Calculated properties

| Formula | Case | Theory | Remark | Result |
|---|---|---|---|---|
| 6-layer WSe₂ slab with the stacking sequence AbA BcB CaC AbA BcB CaC | sites lettered from the bottom, anions in capitals | rev-vdW-DF2 | not checked against measurements | distance between neighboring atomic planes at the interface of layers 1 and 2 from the bottom 3.184 Å; distance between neighboring atomic planes at the interface of layers 2 and 3 from the bottom 3.184 Å; distance between neighboring atomic planes at the interface of layers 3 and 4 from the bottom 3.186 Å; distance between neighboring atomic planes at the interface of layers 4 and 5 from the bottom 3.185 Å; distance between neighboring atomic planes at the interface of layers 5 and 6 from the bottom 3.184 Å |
| MoSe₂/WSe₂/WSe₂ trilayer with AbA BaB AcA stacking (bottom to top) | sites lettered from the bottom, anions in capitals, strained to a common lattice | optB86b-vdW | not checked against measurements | distance between neighboring atomic planes at the interface of layers 1 and 2 from the bottom 3.179 Å; distance between neighboring atomic planes at the interface of layers 2 and 3 from the bottom 3.199 Å |
| 8-layer 3R-MoSe₂ (AbA BcB CaC AbA BcB CaC AbA BcB) | sites lettered from the bottom, anions in capitals | DFT-LDA | not checked against measurements | distance between neighboring atomic planes at the interface of layers 1 and 2 from the bottom 3.041 Å; distance between neighboring atomic planes at the interface of layers 2 and 3 from the bottom 3.046 Å; distance between neighboring atomic planes at the interface of layers 3 and 4 from the bottom 3.046 Å; distance between neighboring atomic planes at the interface of layers 4 and 5 from the bottom 3.046 Å; distance between neighboring atomic planes at the interface of layers 5 and 6 from the bottom 3.046 Å; distance between neighboring atomic planes at the interface of layers 6 and 7 from the bottom 3.046 Å |
| 5-layer stack of MoS2 in AbA BcB CaC AcA CbC stacking | sites lettered from the bottom, anions in capitals | r2SCAN+rVV10 | - | distance between neighboring atomic planes at the interface of layers 1 and 2 from the bottom 3.100 Å; distance between neighboring atomic planes at the interface of layers 2 and 3 from the bottom 3.091 Å; distance between neighboring atomic planes at the interface of layers 3 and 4 from the bottom 3.110 Å; distance between neighboring atomic planes at the interface of layers 4 and 5 from the bottom 3.101 Å |